Calculated properties

Formula  Space group  Case  Functional  Remark  Result
polar orthorhombic HfO2 (space group Pca2_1) with 3.12% of the cations replaced by Sr and 6.25% by Ta  -  fully relaxed, one Hf29Ta2SrO64 special quasirandom structure (SQS), single-domain, x_1 along the long axis and x_3 along P, with P referenced to fluorite  GGA-PBEsol  not checked against measurements  elastic stiffness coefficient c44 (Voigt notation) 88 GPa; elastic stiffness coefficient c55 (Voigt notation) 88 GPa; elastic stiffness coefficient c66 (Voigt notation) 129 GPa
baddeleyite-type HfO2  -  Mg_{Hf}-Cu_{i} pair, charge state -3  r²SCAN  -  atoms-in-molecules (AIM) charge of one oxygen atom 1.6 Å from the defect's center -1.31 e; atoms-in-molecules (AIM) charge of one oxygen atom 1.7 Å from the defect's center -1.32 e; atoms-in-molecules (AIM) charge of one oxygen atom 2.4 Å from the defect's center -1.32 e; atoms-in-molecules (AIM) charge of one oxygen atom 2.5 Å from the defect's center -1.39 e; atoms-in-molecules (AIM) charge of one oxygen atom 2.9 Å from the defect's center -1.35 e; O Bader charge (mean of 2 atoms, 3.1 Å from defect centre) -1.37 e
Sb atom occupying an Ru site in amorphous Ru46W28N26  -  avg. over sites  r²SCAN  not checked against measurements; a learned potential made the glass; only 1 site gave a value; sites were chosen for an easy hop of the host's atom  defect-pair binding energy with a neighbouring V_Ru (positive: attractive, negative: repulsive) 0.47 eV
polar orthorhombic (Pca21) Hf0.5Zr0.5O2  -  (011) film at +3% biaxial strain, one quasi-random Hf16Zr16O64 cell, uniform polarization reversal with oxygen crossing the cation planes, through Pbcm  HSE06 on r²SCAN+rVV10 geometries  not checked against measurements  polarisation switching barrier 182.1 meV per formula unit
C  Fd-3m  Ru on C's site, charge +1, spin 1/2, about D2d symmetry, nucleus: C with 4 C at 1.53 to 1.54 Å, 5.05 Å from the atom with the most spin, mean of 4 alike  DD-PBE0 on HSE06 geometries  -  ¹³C Fermi contact term a 2.16 MHz; anisotropic ¹³C HFC A_aniso (A∥ = A_iso + 2A_aniso) 0.47 MHz; atomic spin population (Voronoi partitioning) 0.003 electrons
hafnon (HfSiO4)  -  point defect Co_{Hf}, charge -2, spin 3/2, about Cs symmetry, nucleus: O with 1 Si at 1.60 Å and 1 Hf at 2.04 Å, 2.39 Å from the atom with the most spin  PBEsol on HSE06 geometries  -  isotropic hyperfine interaction with the oxygen-17 nucleus -7.97 MHz; A_dip(¹⁷O) (A∥ = A_iso + 2A_dip) -2.62 MHz; ¹⁷O nuclear quadrupole coupling e²Qq/h -2.89 MHz; atomic spin population (Voronoi partitioning) 0.040 electrons
gaseous TaCl5(OH2)  -  name: aquapentachlorotantalum  binary-encounter-Bethe (BEB) theory on G0W0 levels//ωB97X-D3(BJ)  not checked against measurements  total electron-impact ionization cross section at 100 eV 23.2 Å²; total electron-impact ionization cross section at 200 eV 18.0 Å²; total electron-impact ionization cross section at 500 eV 10.4 Å²; total electron-impact ionization cross section at 1000 eV 6.27 Å²
cubic Sc2O3  -  point defect H_{i}, μ_tot(q = 0) = 1 μB, μ_tot(q = -1) = 0 μB  HISS  one charge is never the lowest (negative U); this method missed its lab check  acceptor ionization energy (−1/0) 2.77 eV; (−1/0) defect level below the bottom of the conduction band 3.88 eV
beta-Ga2O3  C2/m  Ca on Ga's site next to a vacancy of Ga, on the Ga site with 4 O neighbours at a mean 1.84 Å and the Ga site with 6 O neighbours at a mean 2.00 Å, net spin 0 μB at charge -2 and 1 μB at charge -3, in a metastable form at charge -2  r²SCAN  one charge is never the lowest (negative U); may be a broken-symmetry spin state; the pair isn't bound at some charges; an unsure charge correction; from an extrapolated curve; such values missed their lab check  Franck–Condon shift dFC in charge state -2, from the geometry of charge state -3 0.55 eV; Huang–Rhys factor for lattice relaxation after the charge-state change -3 → -2, evaluated in charge state -2 13
an extra Ir atom in amorphous Zn2SiO4  -  mean over cells' lowest sites  r²SCAN  not checked against measurements; a learned potential made the glass  (+2/+3) defect level above the top of the valence band 0.79 eV; (+1/+2) defect level above the top of the valence band 1.40 eV; (−1/+1) defect level above the top of the valence band 2.38 eV
Rh(PF3) adsorbate on RhSi(011) in the MnP structure type (axis setting b < a < c), Si-terminated and precovered with 15.2 Si atoms per nm²  -  in-plane cell area 1.58 nm²  rev-vdW-DF2  -  minimum adsorbate–surface Rh–Si distance 2.32 Å; r(Rh–P) within the adsorbate 2.22 Å; largest F-P bond length inside the adsorbate 1.59 Å
NbSi2  P6_222  freestanding 1.76 nm (0001) film, 8-layer slab  PBEsol + non-self-consistent spin-orbit coupling on rescaled r²SCAN geometries  -  density of states at the Fermi level 0.614 states/(eV atom)